Computed values

formula & system & functional & binding energy of the Mo 3d5/2 photoemission line (zero at the Fermi level, calibrated using one measured line) [eV] & E$_B$(Mo 3d5/2) − E$_B$(substrate Mo 3d5/2) [eV] & initial-state component of the Mo 3d5/2 binding energy shift with respect to the substrate line [eV] & final-state (screening) contribution to the Mo 3d5/2 binding energy shift from the substrate line [eV] \\
\hline
bare Mo(110) & surface Mo atom (bonded to 10 Mo, and to C of the adsorbate; level with the adsorbate-free surface's top heavy atom; one of 3 alike) beside intact adsorbed CH3, coverage 0.89 per nm² & r2SCAN ΔSCF on r2SCAN+rVV10 geometries & 227.76 & -0.13 & 0.01 & -0.14 \\